Calculated properties

Within optB86b-vdW on r2SCAN geometries, Si dissolved in hexagonal tantalum nitride (TaN) (P-6m2) (rich limits set by the pure elements or spontaneous vacancies, ignoring other compounds) (remark: the same calculation in r2SCAN missed its lab check; may not be converged with the cell's size; this route is in doubt) is found to have an activation energy for N-vacancy-mediated diffusion at equilibrium under Ta-rich conditions, referenced to the most stable site of 6.10 eV and an equilibrium activation energy for diffusion by the N vacancy mechanism, relative to its most stable site (N-rich limit) of 13.57 eV. Dissolved Co in NbN (P-6m2) (rich limits set by the pure elements or spontaneous vacancies, ignoring other compounds) was studied in r2SCAN (remark: this method missed its lab check; this route is in doubt), where its activation energy for N-vacancy-mediated diffusion at equilibrium under Nb-rich conditions, referenced to the most stable site equals 5.78 eV and its equilibrium activation energy for diffusion by the N vacancy mechanism, relative to its most stable site (N-rich limit) equals 13.75 eV. Dissolved Pt in TiN (Fm-3m) (rich limits set by the pure elements or spontaneous vacancies, ignoring other compounds) was studied in optB86b-vdW on r2SCAN geometries (remark: the same calculation in r2SCAN missed its lab check), where its activation energy for N-vacancy-mediated diffusion at equilibrium under Ti-rich conditions, referenced to the most stable site equals 3.37 eV and its equilibrium activation energy for diffusion by the N vacancy mechanism, relative to its most stable site (N-rich limit) equals 8.40 eV. Within r2SCAN, dissolved Ru in HfN (Fm-3m) (rich limits set by the pure elements or spontaneous vacancies, ignoring other compounds) (remark: this method missed its lab check) is found to have an activation energy for N-vacancy-mediated diffusion at equilibrium under Hf-rich conditions, referenced to the most stable site of 3.52 eV and an equilibrium activation energy for diffusion by the N vacancy mechanism, relative to its most stable site (N-rich limit) of 6.18 eV.